GeSi2 (space group Cm), +2% uniaxial strain along [100] | HSE06@PBE (remark: doubtful: the step to a band edge, which was taken from another method's bands, may not hold here) | calculated band gap 0.89 eV